Compound, Space group, Case, Functional, Remark, Surface formation energy [J m-2]
hexagonal AlCrTi4C2, "P-6m2, hexagonal", "(11-20)-oriented surface, thickness t = 6.0 Å", MACE-MPA-0 (machine-learned potential), -, 2.09
BaCrO4, Pnma, "(100) surface, 9.0 Å film", r2SCAN+rVV10+SOC, doubtful: it includes the strain energy of another functional's geometry, 0.66